Computed values

We ran PBE on BeCrB4 (F-43m) and found that its magnetic moment is 0.00 μB/atom.
We ran r²SCAN on Co2SrB2 (I4/mmm) and found that its magnetic moment is 0.00 μB/atom.
We ran r²SCAN on ZnLi2O2 (Pna21) and found that its magnetic moment is 0.00 μB/atom.
When NaLiLu2O4 (Cccm) is calculated with HSE06, the volume is 12.5 Å³/atom.
We ran HSE06 on AlYYbO4 (I4mm) and found that its band gap by HSE06 is 1.31 eV.
We ran r2SCAN+U on WFeBaRaO6 (Cccm) and found that its largest atomic moment is 3.46 μB, its magnetisation is 0.00 T and its lead of parallel spins over the best other order is -5.1 meV per magnetic atom.
We ran PBE on LiMnCrF6 (P2/c) and found that its magnetic moment is 0.89 μB/atom. In the lab, LiMnCrF6 (phase not stated) shows a saturation moment per atom of 0.456 μB (4.2 K).
When CuNi2B (Cmcm) is calculated with r²SCAN, the volume is 9.4 Å³/atom.
We ran r2SCAN+rVV10 on Ta5OsSe3 (Pmmn) and found that its formation energy is -0.52 eV/atom.
We ran PBE on Hf2Lu2BS3 (P-3m1) and found that its formation energy is -1.48 eV/atom.
When EuAu3 (Cmcm) is calculated with r²SCAN, the density is 14.02 g/cm³, the energy above competing phases is -28 meV/atom, the cohesive energy is 3.79 eV/atom and the states at Fermi level is 0.47 per eV per atom.
We ran r²SCAN on FeSi-type GaPt and found that its shear modulus is 62 GPa and its Young's modulus is 169 GPa.
We ran r²SCAN on Pb4Cu3RuO12 (R3) and found that its largest atomic moment is 1.27 μB, its magnetisation is 0.01 T and its size of the spin polarisation at Fermi level is 26 %.
When TcFeO3 (P-1) is calculated with r2SCAN+U, the magnetic moment is 0.00 μB/atom.
We ran HSEsol on InCdRbSb2 (I-4m2) and found that its density is 5.61 g/cm³ and its energy above competing phases is 34 meV/atom.
When BaKSi4 (C2221) is calculated with r²SCAN, the density is 3.21 g/cm³, the energy above competing phases is 104 meV/atom, the cohesive energy is 3.76 eV/atom and the states at Fermi level is 0.51 per eV per atom.
When BiAgOI2 (P4/nmm) is calculated with r2SCAN+rVV10, the formation energy is -0.74 eV/atom.
When HfScKO4 (Pmma) is calculated with r²SCAN, the density is 4.84 g/cm³, the energy above competing phases is 54 meV/atom and the cohesive energy is 6.57 eV/atom.
We ran r²SCAN on wolframite-type MoMnO4 (P2/c) and found that its largest atomic moment is 3.96 μB, its magnetisation is 0.00 T and its lead of parallel spins over the best other order is -35 meV per magnetic atom.
We ran r²SCAN on Al2KGe2 (I4/mmm) and found that its volume is 24.5 Å³/atom.
We ran r²SCAN on CePbSr4O8 (P2/m) and found that its formation energy is -2.80 eV/atom.
We ran r²SCAN on Mg2NCl (P4/nmm) and found that its magnetic moment is 0.00 μB/atom.
When Mg4AcP3Te (P3m1) is calculated with r2SCANh, the calculated least direct gap is 2.05 eV, the density is 3.82 g/cm³ and the energy above competing phases is 50 meV/atom.
When UPS (Pmma) is calculated with r²SCAN, the density is 8.22 g/cm³, the energy above competing phases is -91 meV/atom, the cohesive energy is 5.42 eV/atom and the states at Fermi level is 0.51 per eV per atom.
When CoNaRb2F6 (Fm-3m) is calculated with a test of r2SCAN+U's magnetic order (no splitting calculated), the mean altermagnetic splitting in HSE06 is 0.000 eV.
We ran r²SCAN on V2LaCaO6 (Imm2) and found that its density is 5.53 g/cm³, its energy above competing phases is 9 meV/atom, its cohesive energy is 6.40 eV/atom and its states at Fermi level is 0.25 per eV per atom.
When CrRb2F4 (I4/mmm) is calculated with r2SCAN+U, the magnetic moment is 0.00 μB/atom.
When K2B12H12 (Fm-3) is calculated with diffusion Monte Carlo on cohesion (with LDA's fixed nodes), the cohesive energy by diffusion Monte Carlo is 4.36 eV per atom.
We ran r2SCAN+U on CrRbO2 (P63/mmc) and found that its formation energy is -2.01 eV/atom.
We ran r²SCAN on Ir4Fe2Mn (I4/mmm) and found that its largest atomic moment is 3.53 μB, its magnetisation is 0.00 T, its size of the spin polarisation at Fermi level is 0.0 % and its lead of parallel spins over the best other order is -204 meV per magnetic atom.
When La2Cu2I (P-6m2) is calculated with PBE, the volume is 27.9 Å³/atom.
When Sn2P2S6 (P-31c) is calculated with r2SCAN+rVV10, the formation energy is -0.35 eV/atom.